Computed values

When YBO2Se in Cmc21 ([010] axis strained uniaxially by +1.2%) is calculated with B1WC, the computed Eg^dir is 3.876 eV. We ran HSE06 on TlSe-type In0.5Ga0.5Se in I4/mcm (+1.2% (001) biaxial strain) and found that its computed Eg^dir is 0.403 eV, its E_strained − E_unstrained is 1.238 meV atom⁻¹ and its average in-plane normal stress (+ tensile, − compressive) is 0.620 GPa.